| Crystal | System | Functional | Remark | Segregation energy from a substitutional site in bulk TiSi2 (negative if bound) (most stable site) [eV] |
|---|---|---|---|---|
| P_Si substitutional defect at the (113) twin boundary in C54-type TiSi2 | 1 solute atom per 0.72 nm², axes chosen with a < b < c | PBEsol | not checked against measurements | -0.20 |